DFT results

reaction CHCHCHCHCH* + O* → CHCHCCHCH* + OH* on the Ir(100) surface by harmonic transition-state theory on r²SCAN+rVV10//rev-vdW-DF2 (remark: the same calculation in rev-vdW-DF2 missed its lab check on barriers; a lower path, on which other bonds change too, may exist) => base-10 logarithm of the per-site forward rate constant in s⁻¹ at 200 °C and unit coverages -0.3, base-10 logarithm of the per-site forward rate constant in s⁻¹ at 300 °C and unit coverages 2.0, base-10 logarithm of the per-site forward rate constant in s⁻¹ at 400 °C and unit coverages 3.6, common logarithm of the rate constant of the back reaction in s⁻¹ per site, at 300 °C and unit coverages -7.4
elementary step CF2O* + * → CFO* + F* on Rh(100) by harmonic transition-state theory on r²SCAN+rVV10//rev-vdW-DF2 (remark: the same calculation in rev-vdW-DF2 missed its lab check on barriers) => log10 kf(200 °C) in s⁻¹ 11.8, log10 kf(300 °C) in s⁻¹ 12.0, log10 kf(400 °C) in s⁻¹ 12.2, common logarithm of the rate constant of the back reaction in s⁻¹ per site, at 300 °C and unit coverages 2.7, log10 of the reaction probability per gas-surface collision at 300 °C 0.0